First-principles data

| compound | space group | system | theory | remark | result |
|---|---|---|---|---|---|
| CrMoCN | P-3m1 | neutral Mo vacancy (next to 6 C), 32-atom cell | mBEEF | - | DOS within ~0.4 eV of EF 0.303 states/eV per atom |
| (110)-oriented BaYAg2 surface | P4/mmm | 10.6 Å slab | DFT-LDA | doubtful: it includes the strain energy of another functional's geometry | surface energy γ 0.95 J/m^2 |
| La2GeBr2 | P-3m1 | neutral bromine-on-lanthanum antisite (Br_La), 35-site supercell, all Δμ = 0 relative to the elemental phases | PET-OMat-S+D3(BJ) (machine-learned potential) | - | formation energy E_f 2.56 eV |
| YNi3Cu2 | P6/mmm | aluminum dopant on a nickel site (Al_Ni), site fraction 1/18 | PET-OMat-S (machine-learned potential) | - | substitutional energy -0.83 eV |
| ordered HfSe1.5Te0.5 | Pm | - | HISS+SOC | - | computed largest energy gap near the Fermi level 0.541 eV; computed E_LUMO − E_HOMO 0.541 eV |
| CdZn2HgSe4 | I-4 | - | hybrid DFT (HSE06) | - | computed VBM–CBM gap 1.38 eV |
| epsilon-Co3N | - | oxygen dopant on a nitrogen site (O_N), site fraction 1/6 | HSE12 | - | DOS within ~0.4 eV of EF 0.137 states/eV per atom; degree of spin polarisation around EF 26.45 %; total spin magnetic moment of the cell 36.99 μ_B; largest atomic spin magnetic moment 2.286 μ_B |
| TaSnPt2Se8 | Pm | 2D slab, 1-layer-thick film | HSE06+D3(BJ) | - | DOS within ~0.2 eV of EF 0.232 states/eV per atom |